r2SCAN with spin–orbit coupling gives conduction-band electrons in LaPdSb (P63/mmc) (remark: The undoped crystal's own electrons and holes change the coefficient by 10 μV/K or more up to 10²¹ per cm³ at 300 K, up to 10²¹ at 600 K and up to 10²¹ at 900 K, and the second set's often at heavier doping and lower temperature too. Those values, of which some even have their sign reversed, hang on the overlap, and on giving electrons and holes the same relaxation time) a Seebeck coefficient at 600 K and a carrier concentration of 1e+19 cm⁻³ of -7 μV K⁻¹.

HSE06 with spin–orbit coupling predicts that holes in AsTeSe3 (P21/m) has a Seebeck coefficient at 600 K and a carrier concentration of 1e+18 cm⁻³ of 5 μV K⁻¹ and a Seebeck coefficient at 600 K and a carrier concentration of 1e+20 cm⁻³ of 4 μV K⁻¹.

r2SCAN with spin–orbit coupling gives conduction-band electrons in Ge3As2Te6 (R-3m) (remark: The undoped crystal's own electrons and holes change the coefficient by 10 μV/K or more up to 10¹⁸ per cm³ at 300 K, up to 10²⁰ at 600 K and up to 10²⁰ at 900 K, and the second set's often at heavier doping and lower temperature too. Those values, of which some even have their sign reversed, hang on the gap, and on giving electrons and holes the same relaxation time. r2SCAN usually makes a gap too narrow) a Seebeck coefficient at 600 K and a carrier concentration of 1e+18 cm⁻³ of 56 μV K⁻¹, a Seebeck coefficient at 600 K and a carrier concentration of 1e+19 cm⁻³ of -44 μV K⁻¹, a Seebeck coefficient at 600 K and a carrier concentration of 1e+20 cm⁻³ of -199 μV K⁻¹ and a Seebeck coefficient at 600 K and a carrier concentration of 1e+21 cm⁻³ of -117 μV K⁻¹.

r2SCAN with spin–orbit coupling gives holes in HfZr2Se6 (P-3m1) (remark: The undoped crystal's own electrons and holes change the coefficient by 10 μV/K or more up to 10¹⁸ per cm³ at 600 K and up to 10¹⁹ at 900 K, and the second set's often at heavier doping and lower temperature too. Those values hang on the gap, and on giving electrons and holes the same relaxation time. r2SCAN usually makes a gap too narrow. HSE06 gives these bands a gap of 0.82 eV) a Seebeck coefficient at 600 K and a carrier concentration of 1e+21 cm⁻³ of 61 μV K⁻¹.

HSE06 with spin–orbit coupling predicts that conduction-band electrons in margarite-2M1 (CaAl4Si2O10(OH)2) has a Seebeck coefficient at 600 K and a carrier concentration of 1e+18 cm⁻³ of -476 μV K⁻¹, a Seebeck coefficient at 600 K and a carrier concentration of 1e+19 cm⁻³ of -281 μV K⁻¹ and a Seebeck coefficient at 600 K and a carrier concentration of 1e+20 cm⁻³ of -110 μV K⁻¹.

r2SCAN with spin–orbit coupling gives p-type conduction in BiTa7O19 (P-6c2) a Seebeck coefficient at 600 K and a carrier concentration of 1e+18 cm⁻³ of 752 μV K⁻¹, a Seebeck coefficient at 600 K and a carrier concentration of 1e+19 cm⁻³ of 553 μV K⁻¹, a Seebeck coefficient at 600 K and a carrier concentration of 1e+20 cm⁻³ of 355 μV K⁻¹ and a Seebeck coefficient at 600 K and a carrier concentration of 1e+21 cm⁻³ of 158 μV K⁻¹.

HSE06 with spin–orbit coupling predicts that conduction-band electrons in AuAlSe2 (P42/m) has a Seebeck coefficient at 600 K and a carrier concentration of 1e+18 cm⁻³ of -658 μV K⁻¹, a Seebeck coefficient at 600 K and a carrier concentration of 1e+19 cm⁻³ of -460 μV K⁻¹, a Seebeck coefficient at 600 K and a carrier concentration of 1e+20 cm⁻³ of -268 μV K⁻¹ and a Seebeck coefficient at 600 K and a carrier concentration of 1e+21 cm⁻³ of -108 μV K⁻¹.

HSE06 with spin–orbit coupling gives holes in SnS2 (R-3m) a Seebeck coefficient at 600 K and a carrier concentration of 1e+18 cm⁻³ of 797 μV K⁻¹, a Seebeck coefficient at 600 K and a carrier concentration of 1e+19 cm⁻³ of 599 μV K⁻¹, a Seebeck coefficient at 600 K and a carrier concentration of 1e+20 cm⁻³ of 401 μV K⁻¹ and a Seebeck coefficient at 600 K and a carrier concentration of 1e+21 cm⁻³ of 207 μV K⁻¹.

HSE06 with spin–orbit coupling predicts that p-type conduction in Mg15ZnO16 (P4/mmm) has a Seebeck coefficient at 600 K and a carrier concentration of 1e+18 cm⁻³ of 788 μV K⁻¹, a Seebeck coefficient at 600 K and a carrier concentration of 1e+19 cm⁻³ of 590 μV K⁻¹, a Seebeck coefficient at 600 K and a carrier concentration of 1e+20 cm⁻³ of 393 μV K⁻¹ and a Seebeck coefficient at 600 K and a carrier concentration of 1e+21 cm⁻³ of 205 μV K⁻¹.

HSE06 with spin–orbit coupling predicts that electrons in half-Heusler TiPtGe (F-43m) has a Seebeck coefficient at 600 K and a carrier concentration of 1e+18 cm⁻³ of -774 μV K⁻¹, a Seebeck coefficient at 600 K and a carrier concentration of 1e+19 cm⁻³ of -576 μV K⁻¹, a Seebeck coefficient at 600 K and a carrier concentration of 1e+20 cm⁻³ of -379 μV K⁻¹ and a Seebeck coefficient at 600 K and a carrier concentration of 1e+21 cm⁻³ of -193 μV K⁻¹.

r2SCAN with spin–orbit coupling gives p-type conduction in D024 HfPt3 (remark: The undoped crystal's own electrons and holes change the coefficient by 10 μV/K or more up to 10²⁰ per cm³ at 300 K, up to 10²¹ at 600 K and up to 10²¹ at 900 K, and the second set's often at heavier doping and lower temperature too. Those values, of which some even have their sign reversed, hang on the overlap, and on giving electrons and holes the same relaxation time) a Seebeck coefficient at 600 K and a carrier concentration of 1e+18 cm⁻³ of -9 μV K⁻¹ and a Seebeck coefficient at 600 K and a carrier concentration of 1e+19 cm⁻³ of -9 μV K⁻¹.

HSE06 with spin–orbit coupling gives conduction-band electrons in Ba3InB9O18 (P63/m) a Seebeck coefficient at 600 K and a carrier concentration of 1e+21 cm⁻³ of -23 μV K⁻¹.